DFT results

Compound & Space group & Case & Method & Remark & Substitution energy [eV] \\
\hline
Ir7Ni & Fm-3m & Pt substituting for Ni, 1 in 4 & HSE06 & doubtful: it includes the strain energy of another functional's geometry & 0.79 \\
La2RuNi3 & R-3m & Ca substituting for La, 1 in 8 & PET-OMAD-S (machine-learned potential) & - & 0.98 \\
rock-salt chromium nitride & - & substitutional gold impurity at the chromium site, site fraction 1/16 & LDA & not the ground state; doubtful: it includes the strain energy of another functional's geometry & 6.09 \\
Cs$_4$AuHCl$_2$ & P2/m, no. 10 & substitutional iodine impurity at the chlorine site (site 1 of 2), site fraction 1/8 & SevenNet-l3i5+D3(BJ) (machine-learned potential) & - & 0.55 \\
Al$_2$SiSe & I$\bar{4}$2d, no. 122 & substitutional phosphorus impurity at the silicon site, site fraction 1/8 & PBEsol & - & -0.67 \\
monoclinic ZrO2 & P21/c & Au substituting for Zr, 1 in 8 & r2SCAN & - & 12.87 \\
In7GaAs5Sb3 & Pm & Ge substituting for As (site 4 of 5), 1 in 10 & HSE06 & - & 1.35 \\
Zr$_5$CoPb$_3$ & P6$_3$/mcm, no. 193 & substitutional copper impurity at the cobalt site, site fraction 1/4 & r2SCAN+rVV10 & - & -0.08 \\
Ta$_3$CrC$_4$ & P4/mmm, no. 123 & substitutional vanadium impurity at the chromium site, site fraction 1/4 & r2SCAN & doubtful: it includes the strain energy of another functional's geometry & -0.99 \\
ordered In$_{0.375}$Ga$_{0.625}$As & Fmm2, no. 42 & substitutional antimony impurity at the arsenic site (next to 4 Ga), site fraction 1/16 & PET-OMAD-S (machine-learned potential) & - & 0.42 \\
L12 TiCo$_3$ & - & substitutional germanium impurity at the cobalt site, site fraction 1/24 & PET-OMat-S (machine-learned potential) & - & -0.72 \\
SrIrBN & P4/nmm, no. 129 & substitutional oxygen impurity at the nitrogen site, site fraction 1/8 & mBEEF & doubtful: it includes the strain energy of another functional's geometry & -4.05 \\
Rb$_2$Co$_2$NiS$_4$ & Fmmm, no. 69 & substitutional gold impurity at the nickel site, site fraction 1/4 & r2SCAN & - & 1.74 \\
La3InO & R-3m & Tl substituting for In, 1 in 7 & r2SCAN-L & doubtful: it includes the strain energy of another functional's geometry & 0.38 \\
B1 titanium carbide & - & substitutional rhenium impurity at the titanium site, site fraction 1/16 & r2SCAN & doubtful & 2.31 \\
Sr$_2$CrN$_3$ & P$\bar{1}$, no. 2 & substitutional lanthanum impurity at the strontium site (site 1 of 2), site fraction 1/12 & r2SCAN+rVV10 & - & -0.56 \\
In$_6$NP$_4$As & R3, no. 146 & substitutional silicon impurity at the phosphorus site (site 2 of 2), site fraction 1/8 & LDA & doubtful: it includes the strain energy of another functional's geometry & 1.66 \\
K2ZrTaO6 & Fm-3m & Hf substituting for Zr, 1 in 4 & r2SCAN+SOC & - & -0.22 \\
orthorhombic AgCNS & - & substitutional tellurium impurity at the sulfur site, site fraction 1/8 & r2SCAN & - & 0.79 \\
RuRhNi2Al4 & P4/mmm & Ag substituting for Ru, 1 in 4 & optB86b-vdW & doubtful: it includes the strain energy of another functional's geometry & 1.68 \\
Mg2NiCu & Fm-3m & Ir substituting for Cu, 1 in 8 & r2SCAN & - & -0.80 \\
Sc$_3$PtNi$_2$ & P4/mmm, no. 123 & substitutional lutetium impurity at the scandium site (8-fold site), site fraction 1/12 & r2SCAN+rVV10 & - & 0.10 \\
tantalum tetratelluride & Cccm, no. 66 & substitutional chromium impurity at the tantalum site, site fraction 1/8 & optPBE-vdW & doubtful: it includes the strain energy of another functional's geometry & 1.36 \\
MgRu$_2$Ge$_2$ & P4/mbm, no. 127 & substitutional platinum impurity at the ruthenium site, site fraction 1/12 & SevenNet-0 (machine-learned potential) & - & -0.53 \\